Calculations on HfPtS2Se2 (C2/m) with r2SCAN+rVV10 yield a mean Hf-site bond distance (CN = 6) of 2.615 Å.

With r2SCAN, we obtain for Hf2Mg2GeO8 (No. 5) a mean Hf-site bond distance (CN = 6) of 2.085 Å.

With PBEsol, we obtain for VHf2CN2 (No. 8) a mean Hf-site bond distance (CN = 6) of 2.263 Å.

With r2SCAN+D3(BJ), we obtain for HfTiZrS6 (No. 8) a mean Hf-site bond distance (CN = 6) of 2.529 Å.

Calculations on Hf2TeSe4S2 (No. 5) with r2SCAN+rVV10 yield a mean Hf-site bond distance (CN = 6) of 2.638 Å.